Formula & Space group & System & Functional & Remark & Result \\
\hline
Mn$_3$Co$_4$Pt & #115 & - & DFT (r2SCAN) & doubtful & N(E) within ~0.4 eV of E$_F$ 0.559 states/eV per atom; spin polarization P close to the Fermi level -40.74 %; maximum site-projected spin moment 3.946 μB \\
AuBiTe & #198 & (001) surface, 10.3 Å film & DFT (r2SCAN) & - & ⟨d$_{NN}$⟩ 2.827 Å; vertical distance between the film's topmost and bottommost nuclei 9.377 Å; minimum nearest-neighbour distance 2.796 Å \\